crystal, symmetry, theory, remark, result
scandium zirconium phosphide Sc2ZrP2, P4/mbm, r2SCAN, -, quadrupole coupling size (Zr) 11.2 MHz; highest NQR line (Zr) 3.37 MHz; field gradient Vzz (P) 2.15 ×10²¹ V/m²; field gradient's asymmetry (P) 0.61
C18H32CdN6O6S2, P-1, r2SCAN+rVV10, -, calculated band gap 2.82 eV
intermetallic PtHg4, Im-3m, r2SCAN, -, interband ε2 (3 eV) 8.7; interband ε2 (5 eV) 6.3
barium cerium iron oxide Ba2CeFeO6, Fm-3m, r2SCAN+U, -, nearest neighbours (Fe–O) 1.97 Å; nearest neighbours (Ce–O) 2.21 Å; nearest neighbours (Ba–O) 2.96 Å
intermetallic Sr2Mg12Al7, P-3, r2SCAN, -, states at the Fermi level per eV per atom of its element (Sr 4d) 0.48; states at the Fermi level per eV per atom of its element (Al 3p) 0.53
Ba2Zn3Al4Si, P-4m2, r2SCAN, -, mean Bader basin volume (Ba) 26.0 Å³; mean Bader basin volume (Zn) 23.8 Å³; mean Bader basin volume (Al) 17.1 Å³; mean Bader basin volume (Si) 29.1 Å³
intermetallic ThAl, Cmcm, r2SCAN, -, net magnetic moment 0.00 μB per atom
CaRh3SnGe, P-6m2, r2SCAN, -, reflectance (450 nm) 48 %; reflectance (550 nm) 60 %; reflectance (633 nm) 67 %; reflectance (650 nm) 67 %
As1 C2 Si1 Ta4, P-6m2, r2SCAN, -, mean Bader basin volume (Ta) 12.6 Å³; mean Bader basin volume (Si) 18.3 Å³; mean Bader basin volume (C) 11.6 Å³; mean Bader basin volume (As) 19.7 Å³
cesium sodium niobium oxide CsNa2NbO4, I-42m, r2SCAN, -, volume 17.9 Å³ per atom
Hf3Zn4Al2, C2/m, r2SCAN, -, states at Fermi level with spin-orbit coupling 0.38 per eV per atom; cohesive energy with spin-orbit coupling 3.83 eV/atom
lanthanum palladium oxide LaPd3O4, Pm-3n, r2SCAN, "metallic, and in good metals electrons carry most of the heat", bulk over shear modulus 4.01; longitudinal sound speed 5.37 km/s; transverse sound speed 2.33 km/s; mean sound speed 2.63 km/s; Debye temperature 333 K; minimum lattice thermal conductivity 1.0 W/(m K)
Hg1 I2 O2 Ra2, C2/m, r2SCAN+rVV10, -, volume 30.5 Å³ per atom
ordered Ga0.5Al0.5Bi, R3m, r2SCAN+rVV10, -, field gradient Vzz (Ga) -0.06 ×10²¹ V/m²; field gradient's asymmetry (Ga) 0.00; quadrupole coupling size (Ga) 0.245 MHz; highest NQR line (Ga) 0.123 MHz; field gradient Vzz (Al) 0.05 ×10²¹ V/m²; field gradient's asymmetry (Al) 0.00
intermetallic MgZr3Rh2, P4mm, r2SCAN, -, unscreened plasma energy of free electrons 2.80 eV; least unscreened plasma energy over polarisations 2.08 eV; lowest plasmon 13.52 eV; sunlight absorbed by an opaque piece 42 %; daylight through a 10 nm film 23 %; width of hyperbolic range 0.00 eV
copper magnesium oxide CuMg2O3, Immm, r2SCAN+U, -, volume 9.3 Å³ per atom